Simulation summary

Sn2Zn2K3Cs (space group Pm) was studied in r2SCAN, where its average Bader charge of Cs equals 0.64 e, its average Bader charge of K equals 0.74 e, its average Bader charge of Zn equals -0.26 e and its average Bader charge of Sn equals -1.17 e.

Ba7FeB6O18 (space group R-3) was studied in r2SCAN+U, where its average Bader charge of Ba equals 1.63 e, its average Bader charge of Fe equals 2.00 e, its average Bader charge of B equals 2.39 e and its average Bader charge of O equals -1.54 e.

LaBN2 (space group R-3c) was studied in r2SCAN, where its average Bader charge of La equals 1.96 e, its average Bader charge of B equals 2.22 e and its average Bader charge of N equals -2.09 e.

Within r2SCAN, HfIrGa (space group P-62m) is found to have an average Bader charge of Hf of 1.74 e, an average Bader charge of Ir of -1.84 e and an average Bader charge of Ga of 0.10 e.

Within r2SCAN+U, Ni6PdO8 (space group Fm-3m) is found to have an average Bader charge of Ni of 1.31 e, an average Bader charge of Pd of 1.42 e and an average Bader charge of O of -1.16 e.

Within r2SCAN+U, GaCu2LaCa2O7 (space group P1) is found to have an average Bader charge of Ca of 1.60 e, an average Bader charge of La of 2.12 e, an average Bader charge of Cu of 1.09 e, an average Bader charge of Ga of 1.86 e and an average Bader charge of O of -1.34 e.

Within r2SCAN, Al2AuNi2 (space group P4/mbm) is found to have an average Bader charge of Ni of -1.55 e, an average Bader charge of Au of -0.72 e and an average Bader charge of Al of 1.92 e.

Within r2SCAN+U, Ce2Ra2O5 (space group Pbam) is found to have an average Bader charge of Ra of 1.54 e, an average Bader charge of Ce of 2.00 e and an average Bader charge of O of -1.42 e.

Within r2SCAN, Al2YLa2 (space group Immm) is found to have an average Bader charge of La of 0.86 e, an average Bader charge of Y of 1.21 e and an average Bader charge of Al of -1.46 e.

RhPtNiO6 (space group P-31c) was studied in r2SCAN+U, where its average Bader charge of Ni equals 1.44 e, its average Bader charge of Pt equals 1.80 e, its average Bader charge of Rh equals 1.79 e and its average Bader charge of O equals -0.84 e.

BiAgRb2F6 (space group P21/c) was studied in r2SCAN, where its average Bader charge of Rb equals 0.91 e, its average Bader charge of Ag equals 0.79 e, its average Bader charge of Bi equals 2.19 e and its average Bader charge of F equals -0.80 e.

Within r2SCAN, Ga8FeZr2 (space group P4/mmm) is found to have an average Bader charge of Zr of 1.32 e, an average Bader charge of Fe of -0.31 e and an average Bader charge of Ga of -0.29 e.

Rh2NdP2 (space group P4/nmm) was studied in r2SCAN, where its average Bader charge of Nd equals 1.63 e, its average Bader charge of Rh equals -0.39 e and its average Bader charge of P equals -0.42 e.

MnGaRuO6 (space group P42nm) was studied in r2SCAN+U, where its average Bader charge of Mn equals 2.06 e, its average Bader charge of Ga equals 2.06 e, its average Bader charge of Ru equals 2.20 e and its average Bader charge of O equals -1.05 e.

Within r2SCAN, MgZrMo (space group P4/nmm) is found to have an average Bader charge of Mg of 0.45 e, an average Bader charge of Zr of 0.29 e and an average Bader charge of Mo of -0.75 e.

Within r2SCAN+rVV10, In2ScLiI6 (space group R3) is found to have an average Bader charge of Li of 0.91 e, an average Bader charge of Sc of 1.80 e, an average Bader charge of In of 0.68 e and an average Bader charge of I of -0.68 e.